Calculated properties

DFT (r2SCAN) predicts that the F(i)–Si(Ge) center in diamond-cubic Ge (global-minimum configuration found for each charge state) has a defect relaxation volume in charge state +1 at EF = E_VBM of 15.5 Å3, a defect relaxation volume in charge state +1 at EF = E_CBM of 22.9 Å3, a dΔE_f/dε for (001) in-plane biaxial strain (positive in tension), q = +1, εF = 0 at the VBM of -90 meV/%, a lowest slope of formation energy vs. tensile strain among defect orientations, uniaxial stress along [110], charge +1, Fermi level at the valence band maximum of -84 meV/% and a strain coefficient of the formation energy (tension positive) for uniaxial loading along [110] with free lateral relaxation, most positive over orientations, charge +1, Fermi level at EV of -4 meV/%.
optB88-vdW//rev-vdW-DF2 gives the reaction Co(Me-amd)2* → Co(Me-amd)* + Me-amd* on Si-terminated CoSi2(111) precovered with 8.1 Cl per nm² (1.49 nm² cell, Me-amd: N,N'-dimethylacetamidinate) (remark: the same calculation in rev-vdW-DF2 missed its lab check on clean surfaces' barriers; the surface itself rearranges; the layer rearranges into a higher form than its reference, and a lower one may exist; only an estimate, as no saddle converged) a transition-state energy referenced to the vapor-phase reactant of 0.94 eV.
HSE06 on r²SCAN geometries predicts that an O atom (bonded to 2 In and 1 Ga; 2.96 Å from the defect) at an O vacancy with one H 3.7 Å away (charge -1; as H on metal; the missing O was bonded to 1 In and 2 Ga; the metals nearest to the vacant site are In at 1.5 Å, In at 2.0 Å, In at 2.4 Å, In at 3.3 Å and Ga at 3.3 Å) in a-In-Ga-O (cation ratio In:Ga = 1:1) (remark: such values missed their lab check; a learned potential made the glass; it may ionize in a larger cell; metals trap two of the electrons, and in HSE06 such forms are almost never as stable as charge +1) has a ¹⁷O quadrupolar coupling constant C_Q of 5.58 MHz.
DFT (r2SCAN) gives In on Hf's site next to a vacancy of O in monoclinic HfO2 (P21/c) (charge -3, on the O site with 3 Hf at 2.04 to 2.14 Å) (remark: such values missed their lab check, which had only other elements; the frozen core may make Hf's shifts 10 to 20% too large) an initial-state shift in Hf 4f core-electron binding energy (ΔCEBE) from its perfect-crystal value, for a single atom 2.8 Å from the defect center of -0.60 eV, an initial-state shift in Hf 4f core-electron binding energy (ΔCEBE) from its perfect-crystal value, for a single atom 2.9 Å from the defect center of -1.18 eV, an initial-state shift in Hf 4f core-electron binding energy (ΔCEBE) from its perfect-crystal value, for a single atom 3.9 Å from the defect center of -0.80 eV, an initial-state shift in Hf 4f core-electron binding energy (ΔCEBE) from its perfect-crystal value, for a single atom 4.1 Å from the defect center of -0.81 eV and an initial-state shift in Hf 4f core-electron binding energy (ΔCEBE) from its perfect-crystal value, for a single atom 4.3 Å from the defect center of -0.62 eV.
finite-field PBEsol predicts that those unreacted O-H bonds that were held in place (3 per cell) around the step O-SiMe3* + ZrCl4 → O-ZrCl3* + SiMe3Cl (earlier: SiMe3(NMe2) binds at O-H and loses NMe2 as HNMe2) on α-cristobalite SiO2(101) surface with 4.9 single silanol groups per nm² (1.6 nm² surface cell) (remark: not checked against measurements; the product may have lower forms; each bond is taken as a local mode) has a sum of the infrared intensities of their stretching vibrations after the step, for light polarized along the surface normal of 30 km/mol.
LAK on r²SCAN geometries gives an O atom (bonded to 1 In and 2 Ga; 2.56 Å from the defect) at an O vacancy (charge +2; the missing O was bonded to 1 In, 1 Ga and 2 Zn; nearest metals In at 2.2 Å, Zn at 2.3 Å, Ga at 2.5 Å, Zn at 2.6 Å and In at 3.6 Å) in In-Ga-Zn oxide (amorphous, 3:2:1 metal atomic ratio) (remark: such values missed their lab check; a learned potential made the glass; includes a lasting rearrangement of the glass) a ¹⁷O quadrupolar coupling constant C_Q of -4.52 MHz.
r²SCAN on r²SCAN+rVV10 geometries gives the adsorbed product of the step Si-H* + Cu(dmap)2 → Si-Cu(dmap)* + Hdmap (dmap = 1-dimethylamino-2-propoxo) on Si(100)-(2×1), with one H on each dimer atom (coverage 0.85 per nm²) (remark: the product may have lower forms) an adsorption-induced vacuum level shift ΔE_vac (relative to the surface without adsorbate) of -0.71 eV.
a mean-field microkinetic model on rev-vdW-DF2 (worse than guessing on published processes) predicts that MoI4/Si2H6 thermal ALD of MoSi2 on Mo/Si-terminated tetragonal MoSi2(110) (doses: 10 Pa for 2 s then 100 Pa for 10 s, with 5 s purges) (remark: this model missed its lab check; growth from the precursor alone may be false; some by-products' volatility is assumed; rests on which adsorbates are assumed to crowd each other) has a T_low of the atomic layer deposition window, scanned from 50 to 400 °C of 350 °C.
B3LYP-D4/C-PCM gives WO2(OH)-OWO2OH (WO3 cluster model) + F⁻ at TS1 of aqueous W-O bond cleavage (6 further explicit waters, etchant at 1 mol/L, a path on which the metal first binds the new group; at this point: W-F forms) a distance between the central W and the leaving O of 1.868 Å, an unsigned wavenumber of the imaginary mode of 78 cm-1, a forming W–F bond distance of 3.088 Å and an angle between the forming bond and the leaving-group bond of 79 degrees.
binary-encounter-Bethe (BEB) theory on G0W0 levels//ωB97X-D3(BJ) gives gaseous Zn(NEtMe)2 (name: bis(ethylmethylamido)zinc) (remark: this method missed its lab check) a total electron-impact ionization cross section at the peak of 25.8 Å².
DD-PBE0 on HSE06 geometries predicts that the Ge(Zr)–Al(Zr) center in baddeleyite (ZrO2) (charge 0, spin 1/2, about C1 symmetry, nucleus: O with 1 Al at 1.96 Å and 2 Zr at 2.02 to 2.04 Å, 2.5 Å from the atom with the most spin) (remark: a lower, rearranged state exists) has a ¹⁷O Fermi contact term of -8.24 MHz, a uniaxial hyperfine constant b of the oxygen-17 nucleus (A∥ = a + 2b) of -8.20 MHz, an oxygen-17 quadrupole coupling constant (QCC) of -0.69 MHz and a spin density integrated over the atom's Voronoi cell of 0.045 electrons.
r²SCAN+rVV10//rev-vdW-DF2 gives the reaction Si2H6* → SiH3SiH2* + H* on Ru(0001) precovered with 5.9 Cl per nm² (1.02 nm² cell) (remark: not checked against measurements; an adsorbate has partly split; it may split as it lands) a surface reaction energy ΔE, each adsorbate in its own cell of -0.66 eV.
rev-vdW-DF2 gives NiCp(NO) adsorbed on Ni-terminated δ-Ni2Si(100) (axes b < a < c) precovered with 5.7 CH3 per nm² (supercell area of 1.05 nm²) (remark: the layer rearranges into a higher form than its reference, and a lower one may exist) a shortest Ni-Ni bond length at the adsorbate/surface interface of 2.36 Å, a shortest adsorbate-to-substrate Ni–Si bond distance of 2.47 Å, a shortest adsorbate-to-substrate C–Ni bond distance of 2.11 Å, a shortest adsorbate-to-substrate N–Ni bond distance of 1.77 Å, a longest Ni-C bond length in the adsorbate of 2.25 Å and a longest C-C bond length in the adsorbate of 1.45 Å.
PBEsol ΔSCF on r²SCAN+rVV10 geometries predicts that an N atom (bonded to C and W) of intact adsorbed W(NtBu)2(NMe2)2 on clean (100) surface of MgO (surface coverage 0.57 nm⁻²) (remark: its lab check passed, but had no case like this; less sure, as electrons probably drifted into a level that the hole pulls down) has a N 1s core-level binding energy (CLBE, from the surface's pre-adsorption vacuum level, aligned to one measured peak) of 401.78 eV.
r²SCAN with a full core hole predicts that an O atom (of a hydroxyl; neighbours Ga at 1.90 Å (which has 5 O), Zn at 2.10 Å (4 O), Zn at 2.13 Å (4 O); H at 0.993 Å; 0.99 Å from the defect) at interstitial H (charge +1; as a hydroxyl; nearest metals Ga at 2.3 Å, Zn at 2.4 Å, Zn at 2.5 Å, Zn at 2.5 Å and Ga at 2.9 Å) in underdense amorphous InGaZnO4 of density 5.53 g/cm³ (1 eV broadening, energies calibrated against the measured ZnO peak) (remark: not checked against measurements; a learned potential made the glass) has a height of the only peak in the O K-edge absorption cross-section of 1.67 Mb.
HSE06 on r²SCAN geometries gives a Ga atom (bonded to 4 O; 2.84 Å from the defect) at an O vacancy holding two H (charge +2; as one H on metal and a hydroxyl; the missing O was bonded to 1 In and 2 Ga; nearest metals Ga at 1.8 Å, Ga at 2.0 Å, In at 2.6 Å, In at 3.3 Å and In at 3.3 Å) in amorphous In-Ga oxide (In:Ga = 2:1) (remark: such values missed their lab check; a learned potential made the glass; includes a lasting rearrangement of the glass) a NQCC C_Q for Ga-71 of 15.4 MHz.
r²SCAN + Landauer transport gives W substituting for Al at the Σ7 (321)[-111] symmetric tilt grain boundary in CsCl-type NiAl (3.26 solute atoms per nm²) (remark: this method missed its lab check on pure metals' clean boundaries; may not be converged) an impurity-induced excess boundary resistance (resistance × area) of 0.546 fΩ m², a RA of 1.29 fΩ m², an electron reflection coefficient R (mean) of 57.4 % and a Landauer conductance per unit area of 0.4463 ×10¹⁵ S/m².
r²SCAN on r²SCAN+rVV10 geometries predicts that 2H-MoSe2 (P63/mmc) with a substitutional I_Se density of 3.2×10²⁰ cm⁻³ (1% of the Se sublattice) (layered crystal in bulk form, neutral dopant superlattice, r2SCAN+rVV10 cell parameters of the undoped host, SOC excluded) (remark: the same calculation in HSE06 missed its lab check) has a computed doping-induced band gap change between the host-like band edges of -0.045 eV.
r²SCAN+rVV10 gives the etch step *Al + *NH2 + HI(g) → *Al-I + NH3(g) (HI turning NH2 into NH3) on AlN(10-10), with one NH2 on each top Al and one H on each top N (0.93 nm² cell) an E_HOMO (slab, before reaction, vs. vacuum) of -5.28 eV, a lowest unoccupied orbital energy of the initial slab on the absolute vacuum scale of -1.13 eV, a highest occupied eigenvalue of the reacted slab, referenced to the vacuum level, with no gas-phase products present of -5.70 eV and a lowest unoccupied energy level of the slab relative to vacuum after the reaction step and removal of any gaseous product of -1.69 eV.
r²SCAN + transition-state theory predicts that V_O in a-In-Ga-Zn-O (In:Ga:Zn = 1:1:2) (S4 (162-atom structural model)) (remark: a learned potential made the glass; not checked against measurements; corrected for the glass's own relaxation) has a base-10 logarithm of the defect diffusivity in cm²/s at 100 °C, Fermi energy at the conduction band edge, with trapping at charge 0 of -18.3, a base-10 logarithm of the defect diffusivity in cm²/s at 200 °C, Fermi energy at the conduction band edge, with trapping at charge 0 of -14.6, a base-10 logarithm of the defect diffusivity in cm²/s at 300 °C, Fermi energy at the conduction band edge, with trapping at charge 0 of -12.3 and a base-10 logarithm of the defect diffusivity in cm²/s at 400 °C, Fermi energy at the conduction band edge, with trapping at charge 0 of -10.8.
rev-vdW-DF2 predicts that the band of the Al-O stretch of OH bonded to Al (mixed with the motion of the slab's own bonds; bend of OH bonded to Al; the lower in wavenumber of 2 such; one mode per cell) at the reacting site before the step O-H* + HfCl4 → O-HfCl3* + HCl on amorphous Al2O3 with 7.2 OH per nm² (1.1 nm² cell) (remark: one small patch, and a learned potential made the glass; other bonds also changed, which the equation doesn't show) has an average interatomic distance in the bonds that stretch of 1.747 Å.
harmonic transition-state theory on optB88-vdW//rev-vdW-DF2 predicts that the decomposition of surface-bound CH3OH to surface-bound CH2OH and H on Mo(110) with 10.7 coadsorbed O atoms per nm² (supercell area of 1.12 nm²) (remark: the same calculation in rev-vdW-DF2 missed its lab check on clean surfaces' barriers; the layer has a lower arrangement that the search missed) has a decadic logarithm of the forward rate coefficient in s⁻¹ at 200 °C of 0.0, a decadic logarithm of the forward rate coefficient in s⁻¹ at 300 °C of 2.1 and a decadic logarithm of the forward rate coefficient in s⁻¹ at 400 °C of 3.6.
r²SCAN on HSE06 geometries gives the O(i)–Mg(Si) center in 4H-SiC (4H polytype, charge -1, spin 1/2, on the quasi-cubic site of Si, about Cs symmetry, nucleus: C with 1 O at 1.35 Å, 2 Si at 1.81 Å and 1 Mg at 2.34 Å, with the most spin) (remark: in a test radical the isotropic part was over 25% off the all-electron value) an A_iso(¹³C) of 125 MHz and an anisotropic ¹³C HFC A_aniso (A∥ = A_iso + 2A_aniso) of 67.6 MHz.
ωB97X-D3(BJ) gives the reactant complex (RC) for the ligand-exchange reaction Ir(CH2CHCH2)(CO)3 + Zn(C2H5)2 → Ir(C2H5)(CO)3 + Zn(CH2CHCH2)(C2H5) in the gas phase (S = 0) a distance between the Ir and C atoms whose bond is broken in the reaction of 2.15 Å, a MBO(Ir–C) for the bond broken during the reaction of 1.83, a distance between the Zn and C atoms whose bond is broken in the reaction of 1.98 Å, a MBO(Zn–C) for the bond broken during the reaction of 1.01, an Ir-C bond distance (bond that forms during the reaction) of 4.00 Å and an Ir-C MBO (bond formed on reaction) of 0.00.
TASK gives near-interface Ga vacancy in a pseudomorphic Al0.5Ga0.5N/GaN(0001) heterostructure (GaN (000-1) N-face against Al0.5Ga0.5N, interface 2, 6.0 Å into Al0.5Ga0.5N, site bonded to 4 N) (remark: one site in one model; the defect moves or rebonds away from this site; not converged with the cell's size; the same calculation in HSE06 missed its lab check) an effective correlation energy U_eff at charge state +3 of 0.98 eV.
transition-state theory with Eckart tunneling on r²SCAN-D4//ωB97X-D3(BJ) gives the gas-phase N2H4 oxidative addition to Rh(Me-amd)(CO)2 (product Rh(Me-amd)(NH2)2(CO)2) (Me-amd: N,N'-dimethylacetamidinate) (remark: the same calculation in ωB97M-V missed its lab check on rates; spin-contaminated; may be far slower at low pressure) a log10 k at 100 °C (high-pressure limit, k in cm³ molecule⁻¹ s⁻¹) of -37.7, a log10 k at 200 °C (high-pressure limit, k in cm³ molecule⁻¹ s⁻¹) of -32.9, a log10 k at 300 °C (high-pressure limit, k in cm³ molecule⁻¹ s⁻¹) of -29.7 and a log10 k at 400 °C (high-pressure limit, k in cm³ molecule⁻¹ s⁻¹) of -27.4.
LC-ωPBE-D3(BJ)/SMD//B3LYP-D4 with no outer waters and a literature proton hydration energy gives the aqueous equilibrium [Fe(C2H7NO)(H2O)4]²⁺ ⇌ [Fe(C2H7NO)(OH)(H2O)2]⁺ + H2O + H⁺ (ligand, in any protonation state: ethanolamine) (remark: the same calculation in ωB97M-V/SMD missed its lab check; the method's mean absolute error on like measurements is 4.1 log units) a −log₁₀ Ka (T = 25 °C) of 9.3.
DFT (r2SCAN) predicts that a Zn atom (bonded to 4 O; 3.35 Å from the defect) at interstitial H (charge -1; as a hydroxyl; nearest metals Zn at 2.3 Å, Zn at 2.7 Å, Zn at 2.7 Å, Ga at 2.8 Å and In at 2.8 Å) in amorphous In-Ga-Zn oxide (In:Ga:Zn = 1:1:4) (remark: not checked against measurements; a learned potential made the glass; metals trap two of the electrons, and in HSE06 such forms are almost never as stable as charge +1; includes a lasting rearrangement of the glass; without the cell's charged background, about 0.2 eV higher per unit of positive charge; with the core hole its sign may differ) has an initial-state Zn 1s core-level shift (CLS) from the mean Zn binding energy in the defect-free film of 0.58 eV and an initial-state Zn 1s core-level binding energy shift relative to the same atom in the defect-free structure of 0.57 eV.
binary-encounter-Bethe (BEB) theory on G0W0 levels//ωB97X-D3(BJ) predicts that gaseous GaMe(NCO) (name: (isocyanato)(methyl)gallium) (remark: not checked against measurements) has an electron-impact total ionization cross section (TICS) at 70 eV of 11.0 Å², an electron-impact total ionization cross section (TICS) at 100 eV of 11.0 Å², an electron-impact total ionization cross section (TICS) at 200 eV of 9.16 Å², an electron-impact total ionization cross section (TICS) at 500 eV of 5.73 Å² and an electron-impact total ionization cross section (TICS) at 1000 eV of 3.61 Å².
LAK ΔSCF on r²SCAN geometries gives a metal with a share of the trapped electrons at interstitial H (charge -1; with two electrons trapped on metals) in amorphous In-Ga-Zn oxide (In:Ga:Zn = 10:1:1) (remark: not checked against measurements; a learned potential made the glass; most sites may ionize in a larger cell; some sites aren't minima in HSE06; most sites include a lasting rearrangement of the glass; most sites are probably less stable than at charge +1) a site-to-site variation (1σ) in the In 3d core-level shift across the 43 sites where the atom in question is In of 0.22 eV.
r²SCAN+rVV10//rev-vdW-DF2 gives the surface reaction CC(O)CCHO_ads → CC(O)CCO_ads + H_ads on single-crystal Ir(100) (remark: the same calculation in rev-vdW-DF2 missed its lab check) an activation energy from the adsorbed reactant of 1.15 eV.
RPBE//r²SCAN+rVV10 predicts that the etch step (*N)2SiF2 + H(g) → (*N)SiHF2 + *N• (H• breaking the Si-N back bond, from the Si side; once the site has reacted with 1 HF) on amorphous Si3N4 with 4.3 F and 4.3 NH per nm² (at a site with one Si that starts bonded to F at 1.58, F at 1.58, N at 1.72 and N at 1.74 Å, whose 1.74 Å bond breaks, 1.16 nm² cell) (remark: not checked against measurements; one patch of a glass that a learned potential made; one site of one small amorphous model; the surface is metastable, as it has a lower form) has a pre-reaction adsorption energy (negative = favorable) of 0.09 eV.